[HISS] O vacancy near the amorphous Al2O3/amorphous InGaZnO4 interface, 3-coordinated site (all Al) in amorphous Al2O3, 1.4 Å away from interface 2 (remark: one site in one model; a nearby site is lower; a lower state of another sort isn't counted; not converged with the cell's size; a lower structure may be missing; the same calculation in HSE06 missed its lab check): defect effective U parameter centered on charge state +1 = -1.84 eV
[r²SCAN] w-Ga0.75Sc0.25N:Lu with Lu at 16.7% of cation sites, stress-free, single Ga28Sc12Lu8N48 special quasirandom structure, lowest-barrier path found without constraints for polarization reversal in 48 formula units (remark: not checked against measurements): transition-state energy for polarization switching, relative to the initial polar state = 65.6 meV per formula unit
[transition-state theory on rev-vdW-DF2//r2SCAN+rVV10] non-crystalline HfO2 with 6.7 surface OH groups per square nanometer, reaction O-H* + HfCl4 → O-HfCl3* + HCl at a full inhibitor layer of (dimethylamino)trimethylsilane (bound by SiMe3(NMe2) + H* → SiC3H9* + C2H7N; 2.5 per nm²), less one molecule per cell,, A = 1.19 nm², P = 10 Pa (remark: not checked against measurements; from a constrained structure, not a true saddle; one patch of a glass that a learned potential made; other bonds change too; the products lie above the transition state; with estimated vibrations): log10(net TOF / s⁻¹) at 150 °C, without competing reactions = -2.2, log10(net TOF / s⁻¹) at 250 °C, without competing reactions = 0.7, log10(net TOF / s⁻¹) at 350 °C, without competing reactions = 2.7
[r²SCAN] V_O near an interface of HfO2/SiO2/Si(001), Hf-coordinated site (CN = 3) in a-HfO2, d = 3.5 Å from interface 2, the first SiO2/HfO2 junction (remark: one site in one model; one charge is only metastable; the glass itself may hold the carrier; the defect moves or rebonds away from this site; a lower structure may be missing; the same calculation in HSE06 missed its lab check): Et − Ev (+2/0), Si = 1.41 eV
[ωB97X-D3(BJ)] gaseous AlCl(NH2)2⁺, doublet, cation of: diamidochloroaluminium: ZPVE = 1.423 eV, lowest harmonic vibrational frequency = 133 cm-1, highest ν_harm = 3670 cm-1
[r2SCAN molecular dynamics] p(2×2) buckled-dimer model of the bare Si0.5Ge0.5(100) surface, one impact of a neutral 25 eV Ar atom, incident along the normal, aimed at a point 0.1 Å from the highest Si atom, on a line that passes 0.10 Å from Si 0.9 Å below the top and 1.97 Å from Ge 3.1 Å below the top, slab at 0 K, depths below the host's highest atom, negative above it (remark: one trajectory, not a mean): instantaneous separation r between the projectile and its nearest neighbour at 1.2 fs = 3.87 angstrom, instantaneous separation r between the projectile and its nearest neighbour at 7.1 fs = 3.29 angstrom, instantaneous separation r between the projectile and its nearest neighbour at 13 fs = 2.64 angstrom, instantaneous separation r between the projectile and its nearest neighbour at 19.1 fs = 2.01 angstrom, instantaneous separation r between the projectile and its nearest neighbour at 26 fs = 1.51 angstrom, instantaneous separation r between the projectile and its nearest neighbour at 27.5 fs = 1.51 angstrom
[r2SCAN+rVV10] SiH4 on Si(111) whose top Si atoms each carry one Cl, molecular adsorbate, areal density 0.87 nm⁻²: surface deformation energy = 0.00 eV, E_def(adsorbate) = 0.00 eV, ΔE_int of the deformed adsorbate and slab = -0.14 eV, nonlocal correlation contribution to the adsorption energy (dispersion) = -0.10 eV, change in zero-point energy upon adsorption = 0.02 eV, harmonic wavenumber of the highest-frequency adsorbate mode = 2238 cm-1
[HSE06 on r2SCAN geometries] glassy InGaZnO4, Zn atom (bonded to 4 O; 4.00 Å from the defect) at an O vacancy holding one H (charge -1; as H on metal; the missing O was bonded to 1 In, 1 Ga and 2 Zn; nearest metals Ga at 1.7 Å, Zn at 2.0 Å, Zn at 2.4 Å, In at 3.1 Å and Ga at 3.2 Å) (remark: such values missed their lab check; a learned potential made the glass; it may ionize in a larger cell; metals trap two of the electrons, and in HSE06 such forms are almost never as stable as charge +1; the sign means little, as η is near 1): ⁶⁷Zn NMR quadrupolar coupling parameter C_Q = 19.1 MHz
[r2SCAN+rVV10] P21/c ZrO2 with 6.25% of the cations replaced by La and 6.25% by Nb, lattice-matched to the polar phase's (001) plane under -2% biaxial strain, own minimum-energy orientation, cation disorder from a single Zr28La2Nb2O64 SQS: V per cation = 35.03 Å³, mean biaxial stress (tension positive) = -7.9 GPa
[PBEsol + non-self-consistent spin-orbit coupling on rescaled r2SCAN geometries] cubic RhSi [P2_13], free-standing [100] NW (diameter 1.15 nm), 38 atoms/cell, cell formula Rh19Si19, 300 K, I ∥ wire axis (remark: not checked against measurements): ballistic Landauer conductance at μ − EF = -0.2 eV = 3.84 G₀, ballistic Landauer conductance at μ − EF = -0.1 eV = 3.70 G₀, ballistic Landauer conductance at μ − EF = +0.1 eV = 3.36 G₀, ballistic Landauer conductance at μ − EF = +0.2 eV = 3.79 G₀
[HSE06-D3(BJ)//r2SCAN+rVV10] amorphous MoO3 with 4.1 OH/nm² (model of the native oxide on Mo), reaction O-H* + MoCp2H2 → O-MoH(C5H5)2* + H2 (MoCp2H2 = bis(cyclopentadienyl)dihydridomolybdenum), 1.46 nm² supercell (remark: not checked against measurements; one patch of a glass that a learned potential made): energy of the separated products relative to the separated reactants = -1.50 eV
[r²SCAN] In-Ga-Zn oxide (amorphous, 2:1:2 metal atomic ratio), Ga atom (bonded to 4 O; 3.31 Å from the defect) at interstitial H (charge -1; as a hydroxyl; nearest metals Zn at 2.6 Å, In at 2.7 Å, In at 2.7 Å, In at 2.8 Å and Zn at 3.0 Å) (remark: not checked against measurements; a learned potential made the glass; metals trap two of the electrons, and in HSE06 such forms are almost never as stable as charge +1; includes a lasting rearrangement of the glass; without the cell's charged background, about 0.2 eV higher per unit of positive charge; with the core hole its sign may differ): ΔEB(Ga 1s, initial state) with respect to the pristine-film Ga average = -0.07 eV, Ga 1s binding energy shift without final-state effects, relative to the same atom in the absence of the defect = 0.02 eV
[r2SCAN+rVV10] initially bare β-Si3N4(10-10), after adsorbing 2.3 HF per nm², 1.32 nm² cell (remark: a rebuilt layer, which a real surface needn't reach; from a provisional projection): ⟨ICOHP⟩ of intact Si–N back bonds, before modification, surface Si sites taking up 1 added F = -9.75 eV, final-state average ICOHP of the unbroken back bonds to N of surface Si atoms having 1 added F neighbours = -8.34 eV
[r²SCAN] In-Ga-Zn oxide (amorphous, 1:4:1 metal atomic ratio), H atom (of a hydroxyl; nearest O at 0.993 and 1.68 Å; its O has Ga at 1.96 Å (which has 5 O), In at 2.26 Å (6 O)) at interstitial H (charge -1; as a hydroxyl; nearest metals Ga at 2.6 Å, In at 2.7 Å, In at 2.8 Å, In at 2.9 Å and Zn at 2.9 Å) (remark: such values missed their lab check, which had only other elements; a learned potential made the glass; metals trap two of the electrons, and in HSE06 such forms are almost never as stable as charge +1; includes a lasting rearrangement of the glass): nuclear quadrupole coupling constant C_Q of ²H = 0.205 MHz, asymmetry parameter of the nuclear quadrupole interaction = 0.04
[r2SCAN-D4//ωB97X-D3(BJ)] gas-phase dissociation n-Si4H10 → SiH3SiH2SiH2 + SiH3, parent molecule: tetrasilane (remark: not checked against measurements): 0 K bond dissociation energy = 2.94 eV
[r2SCAN+rVV10] an SnS-type monolayer of SnS, at -4% biaxial strain, relaxed from a polar start (remark: not checked against measurements): valence band maximum relative to the vacuum above (at 0.74 of the way from Γ to X) = -4.703 eV, CBM energy at the Γ point referenced to the top-surface vacuum level = -3.212 eV
[ωB97M-V/SMD//B3LYP-D4 with 12 explicit outer waters] the aqueous equilibrium [Cu(NH3)4(H2O)]²⁺ + NH3 ⇌ [Cu(NH3)5]²⁺ + H2O (remark: this method missed its lab check; the method's mean absolute error on like measurements is 1.8 log units): log10 K_assoc at T = 25 °C = 1.4, standard Gibbs free energy of reaction at 25 °C = -7.9 kJ/mol
[r2SCAN-D4//ωB97X-D3(BJ)] gas-phase oxidative addition Rh(C2H4)2(acac) + NH3 → RhH(C2H4)2(acac)(NH2), acac: acetylacetonate (remark: the same calculation in ωB97M-V missed its lab check on transition metals' reaction enthalpies): heat of reaction ΔH at 298 K = 99.2 kJ/mol
[r²SCAN] In-Ga-Zn oxide (amorphous, 1:1:4 metal atomic ratio), Zn atom (bonded to 4 O; 3.42 Å from the defect) at an O vacancy (charge 0; the missing O was bonded to 1 Ga and 2 Zn; nearest metals Zn at 1.5 Å, Ga at 1.6 Å, Zn at 1.8 Å, Zn at 3.4 Å and In at 3.6 Å) (remark: such values missed their lab check; a learned potential made the glass): ⁶⁷Zn NMR quadrupolar coupling parameter C_Q = -13.4 MHz, asymmetry parameter of the nuclear quadrupole interaction = 0.89
[PW6B95-D3(BJ)//ωB97X-D3(BJ)] gas-phase abstraction reaction of H atoms with RhCl(PF3)2 to give Rh(PF3)2 and HCl (remark: the same calculation in ωB97M-V missed its lab check on activation energies; the saddle lies below the separated products; part of the path wasn't followed, so the barrier may be higher): transition-state enthalpy at 298 K (relative to the separated reactants, doublet path) = -125.9 kJ/mol
[PBEsol ΔSCF on r2SCAN+rVV10 geometries] Mo(110)-(2×1)-O (θ = 1/2, 3-fold hollow sites), O atom (bonded to C, and to 2 Mo of the surface) of intact adsorbed tricarbonyl(1,3-cyclohexadiene)ruthenium, surface concentration Γ = 0.89 nm⁻² (remark: not checked against measurements; at best metastable, as a reacted form is lower): core-level O 1s binding-energy shift (relative to O bonded to C in gaseous Ru(chd)(CO)3, after adding the adsorbate-free surface's work function) = -2.41 eV
[r²SCAN] amorphous InGaO_x (In/Ga = 1/5), O atom (bonded to 2 In and 1 Ga; 3.16 Å from the defect) at an O vacancy (charge +2; the missing O was bonded to 2 In and 2 Ga; nearest metals Ga at 2.0 Å, In at 2.4 Å, In at 3.0 Å, Ga at 3.1 Å and In at 3.3 Å) (remark: such values missed their lab check; a learned potential made the glass; includes a lasting rearrangement of the glass): ¹⁷O quadrupolar coupling constant C_Q = 4.75 MHz, asymmetry parameter of the nuclear quadrupole interaction = 0.81
[r2SCAN with semicore states] amorphous In-Ga-Zn oxide (In:Ga:Zn = 1:2:1), O atom (bonded to 1 In, 1 Ga and 2 Zn at 1.93 to 2.29 Å), defect-free, quenched sample 2 (remark: such values missed their lab check; a learned potential made the glass; the sign means little, as η is near 1): ¹⁷O quadrupolar coupling constant C_Q = 2.21 MHz
[PBEsol + defect scattering theory] trigonal Pd2Al3 [P-3m1], point defect V_Al, Al site with multiplicity 1 and Wyckoff letter a (remark: not checked against measurements): Δρ0,avg/c in the dilute limit = 13.4 μΩ cm per at.%